Computed values

PtCoO2 delafossite, ε_biax = -1.5% in the (10-10) plane / DFT-r2SCAN / strain along the (10-10) plane normal: 1.203 %
ordered Ga0.5Al0.5N (R3m, No. 160), ε_biax = -1% in the (10-10) plane / DFT-r2SCAN / strain along the (10-10) plane normal: 0.623 %